Cu (Fm-3m), Ga substituting for Cu, 1 in 27 by GGA-PBEsol -> density of states within about 0.4 eV of the Fermi level 0.284 states/eV per atom
TiNbZn4 (F-43m), neutral Zn vacancy, 24-atom cell by GGA-PBEsol -> density of states within about 0.4 eV of the Fermi level 1.016 states/eV per atom
MnFe4Ni15 (P4/mmm) by AM05 -> density of states within about 0.4 eV of the Fermi level 0.884 states/eV per atom, spin polarisation near the Fermi level -45.49 %, largest spin moment on one atom 3.272 μB
Sr4Zn (#139) by GGA-PBEsol -> density of states within about 0.4 eV of the Fermi level 1.085 states/eV per atom, shear modulus (Hill average) 11.27 GPa, Young's modulus (Hill average) 27.58 GPa, elastic constant C11 38.57 GPa, elastic constant C12 1.37 GPa, elastic constant C13 10.61 GPa